amorphous HfO2 with a surface OH density of 6.7 nm⁻², surface Hf atom (bonded to 6 O, and to Cl of the adsorbate; 1.3 Å below the adsorbate-free surface's top heavy atom) beside reacted GeCl4 (split into Cl3Ge (on O) and Cl (on Hf)), coverage 0.84 per nm²
functional: r2SCAN ΔSCF on r2SCAN+rVV10 geometries
remark: its lab check passed, but had no case like this; one small patch, and a learned potential made the glass; its calibration, in a metal, may not carry over; other products may be lower; less sure for a transition metal in a compound
Hf 4f7/2 binding energy (referenced to the vacuum level of the adsorbate-free surface, calibrated to one measured line): 21.42 eV